DFT results

| compound | space group | system | method | remark | result |
|---|---|---|---|---|---|
| Cu4ZnCdGe2S2Se6 | Cm, #8 | at 1.5 GPa | CAM-B3LYP | - | computed direct gap Eg,dir 3.778 eV |
| C8H26In2N4 | P-1, #2 | - | HSE06+D3 | - | computed band gap 4.09 eV |
| C3H12GaN | R3m | at 6 GPa | HSE06+D3 | - | lowest q = 0 optical phonon frequency ν_opt (minus sign if imaginary) -241.7 1/cm |
| Ti2TaRh | Ama2 | - | HSE06 | - | computed band gap 0.00 eV |
| CaBi3Fe3TiO12 | R3, #146 | - | GGA-PBEsol | - | D(E) averaged from about 0.4 eV below to about 0.4 eV above EF 0.323 states/eV per atom; spin polarization near the Fermi level -92.61 %; highest spin moment of any atom 3.631 μB |
| Cs2InBiI6 | R-3, #148 | - | MACE-MPA-0 (machine-learned potential) | without LO-TO splitting | ω_max(Γ) 107 1/cm |
| Pb3Zn5S6Se2 | P3m1, #156 | - | r²SCAN | - | calculated density 5.413 g cm⁻³; average nearest-neighbor distance 2.491 Å; cell parameter a 3.923 Å; lattice parameter c 29.89 Å; avg. NN distance at the Pb site (4 neighbors) 2.873 Å |
| Zr5MoCu2 | I4/mmm, #139 | - | vdW-DF-C09 | - | computed band gap 0.00 eV |
| Sc3Zn4Si2 | P-62m, #189 | - | HSE06 | - | computed band gap 0.00 eV |
| lead tetroxide | Pbam, #55 | +0.5% biaxial strain in the (001) plane | optB88-vdW | - | electron effective mass m* 0.52 m_e |
| SnFI | Pnma, #62 | - | rVV10 | - | average volume per atom 27.0 Å³ per atom |
| LaMnIn5 | P4/mmm, #123 | - | GGA-PBEsol | - | D(E) averaged from about 0.2 eV below to about 0.2 eV above EF 0.629 states/eV per atom; spin polarization near the Fermi level -29.51 %; highest spin moment of any atom 2.834 μB |